Calculations on Rb₂AlGaSiGe (space group Cm, no. 8) with SCAN (remark: doubtful: it includes the strain energy of another functional's geometry) yield an excess enthalpy over a mechanical mixture of P6̄m2 Rb₂Ga₂SiGe and P6̄m2 Rb₂Al₂SiGe of 2.013 meV atom⁻¹.